With r²SCAN, we obtain for an O atom (bonded to 1 In and 2 Zn; to 1 In and 3 Zn without the defect; 3.58 Å from the defect) at interstitial H (charge +1; as a hydroxyl; nearest metals In at 2.6 Å, In at 2.7 Å, In at 3.0 Å, In at 3.1 Å and In at 3.1 Å) in non-crystalline In-Zn oxide of metal composition In:Zn = 2:1 (remark: such values missed their lab check; a learned potential made the glass; includes a lasting rearrangement of the glass) a quadrupole coupling C_Q of ¹⁷O of 3.28 MHz and a field-gradient asymmetry η of 0.57.
Calculations on antipolar orthorhombic (Pbca) HfO2 with Gd on 6.25% of the cation sites and compensating vacancies on 1.56% of the O sites (clamped to the polar phase's (001) plane at +2% biaxial strain, in its own lowest orientation, one quasi-random Hf30Gd2O63 cell) with r2SCAN+rVV10 yield a mean Bader charge of Gd of 2.21 e, a mean Bader charge of Hf of 2.73 e and a mean Bader charge of O of -1.37 e.
With r2SCAN+rVV10//rev-vdW-DF2, we obtain for the reaction Al(N(CH3)2)I* → Al(N(CH3)2)* + I* on Al-terminated D023-ZrAl3(110) (remark: the same calculation in rev-vdW-DF2 missed its lab check) an activation barrier from the adsorbed reactant of 0.49 eV.
With PBEsol on r2SCAN+rVV10 geometries, we obtain for a freestanding (100)-oriented antipolar Pbca ZrO2 thin film with a thickness of 6 cation layers (orientation referred to a 10.1 Å × 5.3 Å × 5.1 Å cell, in-plane strain ε_xx = ε_yy = -3%, uncovered faces) (remark: not checked against measurements; it may have no barrier to the lower form; only metastable) a surface energy (mean of both faces, relative to the equally strained crystal) of 1.83 J/m2, an energy relative to the bulk monoclinic (P21/c) phase without strain of 583.6 meV per cation and a magnitude of the difference between its faces' vacuum levels of 0.03 eV.
Calculations on the reaction Zn-O + HF → Zn-F + H-O of one molecule with one Zn-O bond in ZnSnO3 glass (at one 2.07 Å bond picked for a low transition state, with the attacked Zn bonded to 4 O, and the leaving O to 3 Zn and 1 Sn at angles of 97°, 111° and 125° to the bond, in the product) with r2SCAN+rVV10 (remark: a learned potential made the glass; other bonds change too; the molecule falls apart with no barrier) yield a Bader charge of the attacked Zn of 1.34 e, a Bader charge of the leaving O of -1.30 e, a Bader charge of the molecule's F of -0.80 e and a Bader charge of the transferred H of 0.68 e.
With PBE0-D3(BJ)//ωB97X-D3(BJ), we obtain for the metathesis reaction IrCl(CO)3 + AlI3 → IrI(CO)3 + AlClI2 in the gas phase (remark: not checked against measurements) a reaction enthalpy at 298 K of -44.0 kJ/mol.
With ωB97M-V/SMD//B3LYP-D4, we obtain for rupture of the silicon–oxygen bond of the low-k organosilicate model compound Si(CH3)(OH)2-OSiH3 by the HF2⁻ anion in an aqueous medium (1 further explicit water, etchant at 1 mol/L, associative path) (remark: this method missed its lab check; with so few waters the separated reactants lie too high, so the etchant seems too reactive) a Gibbs energy of the reactant complex relative to the separated reactants (25 °C) of 8.5 kJ/mol, a Gibbs energy of the first transition state relative to the separated reactants (Si-F forms, 25 °C) of 52.6 kJ/mol, a Gibbs energy of the intermediate relative to the separated reactants (adduct, 25 °C) of 41.0 kJ/mol, a Gibbs energy of the second transition state relative to the separated reactants (Si-O breaks and H transfer, 25 °C) of 51.5 kJ/mol and a Gibbs energy of the product complex relative to the separated reactants (25 °C) of 6.1 kJ/mol.
Calculations on a single Bi adatom on Si(111), with one Cl on each top Si atom with transition-state theory on PBEsol (remark: the same calculation in r2SCAN+rVV10 missed its lab check on barriers; a barrier under about 0.01 eV isn't resolved; the adatom is metastable, as it's lower once it enters or rearranges the surface; the prefactor is assumed, and may be tenfold off; only a scale, as the barrier is under 3 kT) yield a rate per path of hopping in the easiest direction (25 °C) of 4.6e+12 s⁻¹, a rate per path of hopping in the easiest direction (100 °C) of 6.1e+12 s⁻¹, a rate per path of hopping in the easiest direction (250 °C) of 9.1e+12 s⁻¹ and a rate per path of hopping in the easiest direction (400 °C) of 1.2e+13 s⁻¹.
Calculations on an O vacancy near the SiO2/polar-GaN interfaces (3.0 Å into the amorphous SiO2 from interface 1, the Ga face, (0001), of GaN against SiO2, total charge +1, reaction: Si-H-Si → Si-Si + H on a nearby anion) with r²SCAN (remark: one path at one site in one model; not checked against measurements) yield a forward barrier of 2.24 eV.
With HSE06, we obtain for N on O's site near the interface of Al2O3 on Al0.25Ga0.75N(0001) (2.9 Å into the amorphous Al2O3 from interface 2, the N face, (000-1), of Al0.25Ga0.75N against Al2O3, at a site bonded to 3 Al) (remark: one site in one model; a metastable level; its depth differs with its charge; this method missed its lab check; includes rebonding) a mass-weighted displacement ΔQ between the charge states (+1/0) of 8.7 amu^½ Å.
With HSE06, we obtain for Ga vacancy near the pseudomorphic Al0.25Ga0.75N/GaN(0001) interface (1.6 Å into the Al0.25Ga0.75N from interface 1, the Ga face, (0001), of GaN against Al0.25Ga0.75N, at a site bonded to 4 N, Fermi level at the VBM of GaN, against α-Ga) (remark: one site in one model; a broken-symmetry spin state; a hybrid's energy for a metal is a doubtful reference; not checked against measurements) a formation energy (charge +1) of 7.14 eV.
Calculations on the C-O interstitial pair in Mo in Im-3m, #229 (supercell of 108 sites, pair distance 3.79 Å, 1 shared host neighbour, C with 6 and O with 5 neighbouring Mo) with r²SCAN (remark: not checked against measurements; the interaction reaches far, so further shells and periodic images may matter) yield a binding energy (positive if they attract) of 0.448 eV.
Calculations on the reaction H2(g) + C2H5* → H* + C2H6(g) (exchange with a surface group; the molecule's H atom bonds to the surface group's C atom, and the rest of the molecule stays on the surface) at a surface Al atom on otherwise bare AlN(10-10) (co-adsorbed H on an adjacent N, slab supercell with 1.23 nm² surface area per side) with transition-state theory on RPBE//r2SCAN+rVV10 (remark: not checked against measurements) yield a log10 of the rate of crossing the barrier in s⁻¹ (from the gas at 1 Torr, per free site, 1100 °C) of 0.6, a log10 of the rate of crossing the barrier in s⁻¹ (from the gas at 1 Torr, per free site, 1350 °C) of 1.1 and a log10 of the rate of crossing the barrier in s⁻¹ (from the gas at 1 Torr, per free site, 1600 °C) of 1.5.
Calculations on an O atom (bonded to 2 In and 1 Ga; 2.74 Å from the defect) at an O vacancy with one H 3.4 Å away (charge -1; as H on metal; the missing O was bonded to 1 In, 1 Ga and 2 Zn; the metals nearest to the vacant site are In at 1.4 Å, In at 2.1 Å, In at 2.1 Å, Zn at 3.0 Å and Ga at 3.4 Å) in amorphous 4:2:3 indium-gallium-zinc oxide with r²SCAN (remark: such values missed their lab check; a learned potential made the glass; metals trap two of the electrons, and in HSE06 such forms are almost never as stable as charge +1) yield a quadrupole coupling C_Q of ¹⁷O of 4.86 MHz and a field-gradient asymmetry η of 0.52.
With HSE06 on r2SCAN+rVV10 geometries, we obtain for the SeMoS/SMoSe bilayer of Janus MoSSe in the AbA BcB configuration (-2% equibiaxial strain, bottom-up stacking notation, uppercase anions) (remark: not checked against measurements) a calculated band gap of 1.69 eV.
Calculations on the Ia-3 phase of In2O3 in which cerium substitutes for 6.25% of the indium atoms (1.9×10²¹ dopants per cm³) (ordered array of neutral impurities, 6 nearest-neighbor O, pure host's r2SCAN lattice, local symmetry 2, spin-orbit coupling neglected) with HSE06 on r2SCAN geometries (remark: not checked against measurements; another form is close in energy, and other methods may prefer it; dopant states pin the Fermi level, so the carrier count is an estimate) yield a shift of the valence band edge on doping (aligned at the host's cores) of -0.039 eV, a spectral weight kept by the valence band edge of 81 %, a share of the valence band edge on Ce of 1.9 %, a spin splitting of the valence band edge (minority minus majority) of -0.009 eV, a shift of the conduction band edge on doping (aligned at the host's cores) of 0.255 eV and a spectral weight kept by the conduction band edge of 90 %.
Calculations on the reaction Ni(CH2CHCH2)2(g) + 3 Al(CH3)3(g) + 5/2 H2(g) → NiAl(s) + 2 Al(CH2CHCH2)(CH3)2(g) + 5 CH4(g) with ωB97M(2) with measured sublimation enthalpies and rev-vdW-DF2's formation energy of the solid (remark: the same calculation in ωB97M-V missed its lab check) yield a reaction enthalpy at 298 K of -3.82 eV.
With harmonic transition-state theory on rev-vdW-DF2, we obtain for the reaction CF3CHCHC(CF3)O* → CF3CCHC(CF3)O* + H* on Al/Cu-terminated θ-CuAl2(101) (remark: this method missed its lab check on barriers; the surface itself rearranges) a log10 of the forward rate constant in s⁻¹ (200 °C) of 0.6, a log10 of the forward rate constant in s⁻¹ (300 °C) of 2.8 and a log10 of the forward rate constant in s⁻¹ (400 °C) of 4.4.
With HSE06 on r2SCAN+rVV10 geometries, we obtain for 2H-MoSe2 (P63/mmc) with Sb on 2.08% of the Se sites (6.7×10²⁰ cm⁻³) (bulk layered crystal, periodic array of neutral dopants, at the undoped r2SCAN+rVV10 lattice, no spin-orbit coupling) (remark: not checked against measurements; the sampled k-points may miss some valleys) a Fermi level below the valence band edge (undoped host with as many holes in jellium) of 0.320 eV.
With HISS, we obtain for N_O in theta-Al2O3 (3-fold Al-coordinated O site, mean distance 1.83 Å, total magnetic moment 1 μB for q = +2 and 0 μB for q = +1, metastable configuration for q = +1) (remark: such values missed their lab check) an emission width at 0 K (electron capture at charge +2) of 0.70 eV.
Calculations on the gas-phase silylation reaction RhCl(PF3)2 + SiHCl3 → Rh(SiCl3)(PF3)2 + HCl with ωB97X-D3(BJ) yield a H-Cl distance (new bond in the second product) of 1.28 Å and a H-Cl Mayer bond order (new bond in the second product) of 0.99.
Calculations on gaseous NbCl5(NCMe)⁻ (doublet, in loosely held pieces, anion of: (acetonitrile)pentachloroniobium) with ωB97X-D3(BJ) yield a zero-point energy of 1.425 eV.
With r²SCAN, we obtain for a Zn atom (bonded to 4 O; 3.47 Å from the defect) at an O vacancy holding one H (charge +1; as H on metal; the missing O was bonded to 1 In and 3 Zn; nearest metals Zn at 2.1 Å, Zn at 2.2 Å, Zn at 2.4 Å, In at 2.4 Å and Zn at 3.1 Å) in non-crystalline In-Zn oxide of metal composition In:Zn = 1:5 (remark: not checked against measurements; a learned potential made the glass; without the cell's charged background, about 0.2 eV higher per unit of positive charge; with the core hole its sign may differ) an initial-state Zn 1s binding-energy shift (relative to its element's mean in the defect-free film) of -0.52 eV and an initial-state Zn 1s binding-energy shift (relative to the same atom without the defect) of -0.41 eV.
With GGA-PBEsol, we obtain for an A-step kink (close-packed edge, square microfacet) on (111) terraces of Pt in Fm-3m, #225 (Pt atom with coordination number 11 (cutoff 3.32 Å) on the unreconstructed (9 7 13) vicinal surface, kink spacing 6.9 Å, terrace width 9.3 Å) an outward displacement from the bulk site (normal to the vicinal surface) of 0.10 Å, a mean change in its bond lengths from the bulk of 0.3 % and a centre of its occupied d states (relative to the Fermi level) of -3.12 eV.